Q: What does LAK on r2SCAN geometries give for an O atom (bonded to 1 Ga and 3 Zn at 1.89 to 2.20 Å) in a-In–Ga–Zn–O with cation ratio In:Ga:Zn = 1:3:6 (non-defective cell, melt-quench realization 1) (remark: such values missed their lab check; a learned potential made the glass)?
A: The nuclear quadrupole coupling constant C_Q of ¹⁷O is 2.71 MHz.

Task: estimate the r2SCAN+rVV10 result for monoclinic ZrO₂, space group P21/c, doped with manganese (3.12% of cation sites) and containing 1.56% compensating oxygen vacancies (relaxed lattice parameters and positions (zero stress), one Zr₃₁MnO₆₃ SQS, no configurational averaging) (remark: not checked against measurements).
Answer: smallest pseudocubic lattice constant 5.139 Å, intermediate-length cell edge in the pseudocubic setting 5.214 Å and maximum pseudocubic lattice parameter 5.306 Å